At the BLYP level, LiMgP in P4/nmm shows a volume per atom of 20 Å3/atom.